Simulation summary

## gas-phase dissociative electron attachment e⁻ + SiHEt → SiH + C2H5⁻
CCSD(T)//ωB97X-D3(BJ) results
remark: not checked against measurements
thermochemical reaction threshold ΔE(0 K): 3.14 eV

## electron-attachment-induced cleavage of vapor-phase SiH3(OCH2CF3) into neutral SiH2(OCH2CF3) and the atomic hydrogen anion
PBE0-D3(BJ)//ωB97X-D3(BJ) results
remark: not checked against measurements
thermochemical reaction threshold ΔE(0 K): 3.13 eV

## gas-phase ion-pair formation e⁻ + HfCl4(PMe3) → HfCl4⁻ + PMe3⁺ + e⁻
ωB97M-V//ωB97X-D3(BJ) results
remark: not checked against measurements
thermochemical reaction threshold ΔE(0 K): 7.66 eV

## the gas-phase dissociative electron attachment e⁻ + PbO → Pb + O⁻
PBE0-D3(BJ)//ωB97X-D3(BJ) results
remark: not checked against measurements; an atom's spin-orbit lowering may be too small
thermochemical reaction threshold ΔE(0 K): 2.46 eV

## gas-phase ion-pair formation e⁻ + SiEt(NMe2) → Si(NMe2)⁺ + C2H5⁻ + e⁻
CCSD(T)//ωB97X-D3(BJ) results
remark: not checked against measurements
thermochemical reaction threshold ΔE(0 K): 9.51 eV

## the gas-phase ion-pair formation e⁻ + InMe2(OMe) → InMe(OMe)⁺ + CH3⁻ + e⁻
B2GP-PLYP-D3(BJ)//ωB97X-D3(BJ) results
remark: not checked against measurements
thermochemical reaction threshold ΔE(0 K): 9.14 eV

## gas-phase dissociative electron attachment e⁻ + Nb(OEt)3 → Nb(OEt)2⁻ + OEt
B2GP-PLYP-D3(BJ)//ωB97X-D3(BJ) results
remark: not checked against measurements; spin-contaminated; a structure keeps a stray imaginary mode
thermochemical reaction threshold ΔE(0 K): 3.87 eV

## gas-phase dissociative electron attachment e⁻ + C6H5I → Ph + I⁻, parent molecule: iodobenzene
ωB97M-V//ωB97X-D3(BJ) results
remark: not checked against measurements
thermochemical reaction threshold ΔE(0 K): -0.10 eV

## CFClCF⁻ + F dissociation channel of electron attachment to an isolated C2F3Cl molecule, parent molecule: chlorotrifluoroethylene
B2GP-PLYP-D3(BJ)//ωB97X-D3(BJ) results
remark: not checked against measurements
thermochemical reaction threshold ΔE(0 K): 2.89 eV

## gas-phase dissociative electron attachment e⁻ + SnH3(NHtBu) → SnH2(NHtBu) + H⁻
ωB97M-V//ωB97X-D3(BJ) results
remark: not checked against measurements
thermochemical reaction threshold ΔE(0 K): 2.29 eV

## gas-phase ion-pair formation e⁻ + GaMe(iPr) → Ga(iPr)⁺ + CH3⁻ + e⁻
CCSD(T)//ωB97X-D3(BJ) results
remark: not checked against measurements
thermochemical reaction threshold ΔE(0 K): 8.53 eV

## gas-phase dissociative electron attachment e⁻ + WMe5 → WMe4 + CH3⁻
ωB97M-V//ωB97X-D3(BJ) results
remark: not checked against measurements
thermochemical reaction threshold ΔE(0 K): 1.64 eV

## e + WO2(OH) → OH + WO2+ + 2e (dissociative ionization, gas phase)
r2SCAN-D4//ωB97X-D3(BJ) results
remark: not checked against measurements
thermochemical reaction threshold ΔE(0 K): 14.04 eV

## OH⁻ + SiCl2(OH) fragmentation channel in DEA to gaseous SiCl2(OH)2
PBE0-D3(BJ)//ωB97X-D3(BJ) results
remark: not checked against measurements
thermochemical reaction threshold ΔE(0 K): 3.84 eV

## gas-phase dissociative electron attachment e⁻ + APTES → CH3CH2OSi(CH2CH2)(OCH2CH3)2⁻ (rearranged) + CH2NH2, parent molecule: (3-aminopropyl)triethoxysilane
B2GP-PLYP-D3(BJ)//ωB97X-D3(BJ) results
remark: not checked against measurements
thermochemical reaction threshold ΔE(0 K): 2.81 eV

## gas-phase DEA channel Co(CO)(NO)(PF3) + e⁻ → Co(CO)(PF3)⁻ + NO
B2GP-PLYP-D3(BJ)//ωB97X-D3(BJ) results
remark: not checked against measurements; a ground state's spin is unsure
thermochemical reaction threshold ΔE(0 K): 0.90 eV

## the gas-phase dissociative ionization e⁻ + SeO2F2 → SeO2F⁺ (rearranged) + F + 2 e⁻
CCSD(T)//ωB97X-D3(BJ) results
remark: not checked against measurements
thermochemical reaction threshold ΔE(0 K): 14.27 eV

## Mo(SiH3)F4⁻ + F dissociation channel of electron attachment to an isolated Mo(SiH3)F5 molecule
B2GP-PLYP-D3(BJ)//ωB97X-D3(BJ) results
remark: not checked against measurements
thermochemical reaction threshold ΔE(0 K): 0.29 eV

## electron-induced dipolar dissociation of gaseous GaOF into O⁻ and GaF⁺
B2GP-PLYP-D3(BJ)//ωB97X-D3(BJ) results
remark: not checked against measurements
thermochemical reaction threshold ΔE(0 K): 12.03 eV

## gas-phase dissociative ionization e⁻ + InCl2(NHtBu) → InCl2 + NHtBu⁺ (rearranged) + 2 e⁻
ωB97M-V//ωB97X-D3(BJ) results
remark: not checked against measurements
thermochemical reaction threshold ΔE(0 K): 7.66 eV

## gas-phase dissociative electron attachment e⁻ + Sr(C5Me5) → Sr + C5Me5⁻
r2SCAN-D4//ωB97X-D3(BJ) results
remark: not checked against measurements
thermochemical reaction threshold ΔE(0 K): 1.60 eV

## dissociative ionization of gaseous AsH2(SH) into AsH(SH) + H⁺ + 2 e⁻ by electron impact
ωB97M-V//ωB97X-D3(BJ) results
remark: not checked against measurements
thermochemical reaction threshold ΔE(0 K): 16.31 eV

## PtOBr⁺ formation from gas-phase PtOBr2 (e⁻ + PtOBr2 → PtOBr⁺ + Br + 2e⁻)
ωB97M-V//ωB97X-D3(BJ) results
remark: not checked against measurements; a ground state's spin is unsure
thermochemical reaction threshold ΔE(0 K): 11.83 eV

## GeI2⁻ + I dissociation channel of electron attachment to an isolated GeI3 molecule
CCSD(T)//ωB97X-D3(BJ) results
remark: not checked against measurements
thermochemical reaction threshold ΔE(0 K): -0.91 eV